Crystal & Case & Functional & Remark & Result \\
\hline
amorphous indium gallium oxide (3:1 In:Ga) with one O replaced by Cl & O site, first-shell In at 2.15, 2.16, 2.17 and 2.21 Å in the undefected cell & HSE & a learned potential made the glass; not checked against measurements; one site in one model; includes a lasting rearrangement of the glass & reaction energy of filling the O vacancy (negative if favourable) (from ½Cl2, charge 0 when empty and +1 when filled, Fermi level at the conduction band minimum) -2.13 eV; reaction energy of filling the O vacancy (negative if favourable) (from ½Cl2, charge +2 when empty and +1 when filled, Fermi level at the conduction band minimum) -2.09 eV \\
F on O's site in amorphous In-Ga oxide (In:Ga = 1:2) & at an O site originally bonded to Ga at 1.94 Å, Ga at 1.97 Å, In at 2.19 Å & HSE06 (relaxed in HSE06) & a learned potential made the glass; not checked against measurements; one site in one model & reaction energy of filling the O vacancy (negative if favourable) (from ½F2, charge +2 when empty and +1 when filled, Fermi level at the conduction band minimum) -3.83 eV \\
single Cl-for-O substitution in an amorphous oxide with cation composition In:Ga:Zn = 5:1:3 & mean value over the sites & HISS & a learned potential made the glass; not checked against measurements; the sites that gave a value needn't be typical & reaction energy of filling the O vacancy (negative if favourable) (from ½Cl2, charge 0 when empty and +1 when filled, Fermi level at the conduction band minimum) -1.52 eV; reaction energy of filling the O vacancy (negative if favourable) (from ½Cl2, charge +2 when empty and +1 when filled, Fermi level at the conduction band minimum) -1.79 eV \\
single F-for-O substitution in an amorphous oxide with cation composition In:Ga:Zn = 1:3:2 & O site, originally CN = 3 with r(O–Ga) = 1.82, 1.88 Å and r(O–Zn) = 1.94 Å & r²SCAN & a learned potential made the glass; not checked against measurements; one site in one model & reaction energy of filling the O vacancy (negative if favourable) (from ½F2, charge 0 when empty and +1 when filled, Fermi level at the conduction band minimum) -4.34 eV \\
amorphous gallium zinc oxide (1:5 Ga:Zn) with one O replaced by F & O site, first-shell Zn at 1.93, 1.95, 1.95 and 2.02 Å in the undefected cell & HSE & a learned potential made the glass; not checked against measurements; one site in one model & reaction energy of filling the O vacancy (negative if favourable) (from ½F2, charge +2 when empty and +1 when filled, Fermi level at the conduction band minimum) -5.56 eV \\